Calculated properties

According to DD-PBE0 on HSE06 geometries, La on Zr's site next to a vacancy of O in monoclinic ZrO2 (P21/c) (charge -2, spin 1/2, on the O site with 3 Zr at a mean 2.09 Å, about C1 symmetry, nucleus: Zr with 7 O at 2.06 to 2.26 Å, 3.55 Å from the atom with the most spin) (remark: hardly checked against measurements for such a metal; much of the isotropic part may be the PAW potential's error; the isotropic part is numerically unsure by about 3 MHz; the orbital term is left out, and may be large; the isotropic part lacks core polarization) has an a_iso(⁹¹Zr) of -6.96 MHz.